DFT results

Task: estimate the HSE result for 4H-germanium in P63/mmc (-1.6% [11-20] uniaxial strain).
Answer: lowest zone-center optical phonon frequency (negative if imaginary) 52.01 1/cm

Task: estimate the GGA-PBEsol result for Sr2In2O5 in P4/mmm.
Answer: lowest zone-center optical phonon frequency (negative if imaginary) -96.71 1/cm

Task: estimate the HSE result for Ba4PbTe5 in I4/mmm.
Answer: lowest zone-center optical phonon frequency (negative if imaginary) -62.94 1/cm

Q: What does PET-MAD-S 1.6 (machine-learned potential) give for Rh7Ga in Fm-3m (+2.4% [001] uniaxial strain)?
A: The lowest zone-center optical phonon frequency (negative if imaginary) is 78.89 1/cm.

Q: What does HSE give for SrMgPdGe2 in I-4m2 (+1.5% shear, axes [100] and [001])?
A: The lowest zone-center optical phonon frequency (negative if imaginary) is 87.61 1/cm.

Q: What does HSE give for CoPtGe in F-43m (remark: doubtful: a missing or small moment may come from starting with too little spin, or none)?
A: The lowest zone-center optical phonon frequency (negative if imaginary) is 217.8 1/cm.

Q: What does EAM (force field) give for Pt2AgAu5 in I4/mmm (-3% [110] uniaxial strain)?
A: The lowest zone-center optical phonon frequency (negative if imaginary) is 43.44 1/cm.

Q: What does GGA-PBEsol give for P2O2Se in I4/mmm?
A: The lowest zone-center optical phonon frequency (negative if imaginary) is -396.3 1/cm.